First-principles data

With GGA-PBEsol, we obtain for WMoSe2Te2 [P-6m2] (+1% (0001) biaxial strain) a theoretical energy gap of 0.66 eV.

Calculations on Ga5AlAs6 [Pmm2] with GGA-PBE yield a theoretical energy gap of 0.74 eV.